DFT results

With r2SCAN+rVV10, we obtain for the band of the Mo-Cl stretch of Cl bonded to Mo (one mode per cell) at the reacting site after the step O-MoCl4* + BEt3 → O-MoEtCl3* + BEt2Cl (earlier: MoCl5 binds at O-H and loses Cl as HCl) on hydroxylated α-cristobalite SiO₂(101) (single silanols, 4.9 OH/nm²) (A_cell = 1.6 nm²) (remark: the product may have lower forms) a bond length averaged over the stretching bonds of 2.309 Å and an interatomic force constant along the bond axis, from the Cartesian Hessian of 10.5 eV/Å².
With r2SCAN on r2SCAN+rVV10 geometries, we obtain for the adsorbed product of the step O-H* + (O)2Hf(NMe2)2* → (O)3Hf(NMe2)* + HNMe2 (earlier: Hf(NMe2)4 binds at O-H and loses NMe2 as HNMe2, then the grafted group loses NMe2 as HNMe2 to another O-H) on surface-hydroxylated m-HfO₂(001) (7.6 OH_br/nm²) (0.95 nm⁻² coverage) (remark: the product may have lower forms) a vacuum-level shift upon adsorption (vs. the adsorbate-free surface) of 0.06 eV.